Calculated properties

* amorphous indium gallium zinc oxide with an atomic ratio of In:Ga:Zn = 2:1:2, O atom (bonded to 2 Ga and 1 Zn; 3.77 Å from the defect) at an O vacancy (charge 0; the missing O was bonded to 2 In and 2 Zn; nearest metals Zn at 1.6 Å, Zn at 1.7 Å, In at 1.9 Å, In at 2.6 Å and Ga at 3.4 Å): r2SCAN (remark: such values missed their lab check; a learned potential made the glass) quadrupole coupling C_Q of ¹⁷O 3.99 MHz, field-gradient asymmetry η 0.36
* amorphous indium gallium zinc oxide with an atomic ratio of In:Ga:Zn = 4:2:3, O atom (bonded to 3 In and 1 Zn; 2.63 Å from the defect) at interstitial H (charge -1; as H on metal; nearest metals In at 1.9 Å, In at 1.9 Å, Ga at 2.8 Å, Ga at 2.9 Å and In at 3.2 Å): r2SCAN (remark: such values missed their lab check; a learned potential made the glass; usually not the lowest form at this charge) quadrupole coupling C_Q of ¹⁷O -1.69 MHz, field-gradient asymmetry η 0.41
* amorphous In-Ga-Zn oxide (In:Ga:Zn = 3:1:1), O atom (bonded to 2 In and 2 Zn; 3.89 Å from the defect) at an O vacancy (charge +2; the missing O was bonded to 3 In; nearest metals In at 2.1 Å, In at 2.2 Å, In at 2.3 Å, In at 3.2 Å and In at 3.3 Å): LAK on r2SCAN geometries (remark: such values missed their lab check; a learned potential made the glass) quadrupole coupling C_Q of ¹⁷O 2.47 MHz
* amorphous InGaZnO4 (cooled at 3 K/ps), O atom (bonded to 2 In and 2 Zn; 3.82 Å from the defect) at interstitial H (charge -1; as H on metal; nearest metals Zn at 1.5 Å, Ga at 2.5 Å, Ga at 2.7 Å, In at 2.9 Å and Ga at 3.0 Å): LAK on r2SCAN geometries (remark: such values missed their lab check; a learned potential made the glass; usually not the lowest form at this charge; includes a lasting rearrangement of the glass) quadrupole coupling C_Q of ¹⁷O -1.59 MHz
* amorphous In-Ga-Zn oxide (In:Ga:Zn = 4:1:1), O atom (bonded to 3 In and 1 Zn at 2.11 to 2.42 Å), defect-free, quenched sample 4: r2SCAN with semicore states (remark: such values missed their lab check; a learned potential made the glass) quadrupole coupling C_Q of ¹⁷O 4.50 MHz
* amorphous indium gallium zinc oxide with an atomic ratio of In:Ga:Zn = 2:1:1, O atom (bonded to 3 In and 1 Ga; 2.60 Å from the defect) at an O vacancy holding two H (charge +2; as one H on metal and a hydroxyl; the missing O was bonded to 3 In and 1 Zn; nearest metals Zn at 1.8 Å, In at 2.1 Å, In at 2.4 Å, In at 2.4 Å and Ga at 3.8 Å): HSE06 on r2SCAN geometries (remark: such values missed their lab check; a learned potential made the glass) quadrupole coupling C_Q of ¹⁷O 2.47 MHz
* amorphous In-Ga-Zn oxide (In:Ga:Zn = 5:1:6), O atom (bonded to 2 In and 2 Zn; 3.09 Å from the defect) at an O vacancy (charge 0; the missing O was bonded to 2 In and 2 Zn; nearest metals Zn at 2.1 Å, In at 2.3 Å, Zn at 2.3 Å, In at 2.5 Å and Zn at 2.9 Å): HSE06 on r2SCAN geometries (remark: such values missed their lab check; a learned potential made the glass; it may ionize in a larger cell) quadrupole coupling C_Q of ¹⁷O -3.38 MHz
* amorphous indium gallium zinc oxide with an atomic ratio of In:Ga:Zn = 1:1:4, O atom (bonded to 2 Ga and 2 Zn; 3.79 Å from the defect) at interstitial H (charge +1; as a hydroxyl; nearest metals Zn at 2.3 Å, Ga at 2.4 Å, Ga at 2.7 Å, Zn at 2.8 Å and Zn at 3.2 Å): HSE06 on r2SCAN geometries (remark: such values missed their lab check; a learned potential made the glass; includes a lasting rearrangement of the glass) quadrupole coupling C_Q of ¹⁷O 3.78 MHz
* amorphous indium gallium zinc oxide with an atomic ratio of In:Ga:Zn = 1:2:1, O atom (bonded to 2 In and 2 Ga; to 2 In and 1 Ga without the defect; 2.62 Å from the defect) at an O vacancy holding one H (charge -1; as H on metal; the missing O was bonded to 2 In and 1 Ga; nearest metals Ga at 1.6 Å, In at 1.9 Å, In at 2.3 Å, In at 3.2 Å and Zn at 3.3 Å): HSE06 on r2SCAN geometries (remark: such values missed their lab check; a learned potential made the glass; metals trap two of the electrons, and in HSE06 such forms are almost never as stable as charge +1) quadrupole coupling C_Q of ¹⁷O -3.85 MHz
* amorphous In-Ga-Zn oxide (In:Ga:Zn = 3:1:2), O atom (bonded to 2 In and 1 Ga; 2.59 Å from the defect) at an O vacancy holding one H (charge +1; as H on metal; the missing O was bonded to 2 In, 1 Ga and 1 Zn; nearest metals In at 2.0 Å, In at 2.2 Å, Ga at 2.3 Å, Zn at 2.9 Å and Ga at 3.3 Å): r2SCAN (remark: such values missed their lab check; a learned potential made the glass) quadrupole coupling C_Q of ¹⁷O 5.48 MHz, field-gradient asymmetry η 0.43
* glassy In2O3, O atom (bonded to 3 In at 2.10 to 2.19 Å), defect-free quenched configuration #2: r2SCAN with semicore states (remark: such values missed their lab check; a learned potential made the glass) quadrupole coupling C_Q of ¹⁷O 4.01 MHz
* amorphous indium gallium zinc oxide with an atomic ratio of In:Ga:Zn = 3:2:1, O atom (bonded to 2 In and 1 Ga; 3.01 Å from the defect) at an O vacancy (charge +2; the missing O was bonded to 2 In, 1 Ga and 1 Zn; nearest metals Zn at 2.5 Å, In at 2.8 Å, Ga at 2.8 Å, In at 3.3 Å and In at 3.5 Å): r2SCAN (remark: such values missed their lab check; a learned potential made the glass; includes a lasting rearrangement of the glass) quadrupole coupling C_Q of ¹⁷O 5.28 MHz, field-gradient asymmetry η 0.68
* amorphous indium gallium zinc oxide with an atomic ratio of In:Ga:Zn = 1:3:2, O atom (bonded to 1 In and 2 Ga at 1.82 to 2.09 Å), defect-free quenched configuration #5: LAK on r2SCAN geometries (remark: such values missed their lab check; a learned potential made the glass) quadrupole coupling C_Q of ¹⁷O 5.66 MHz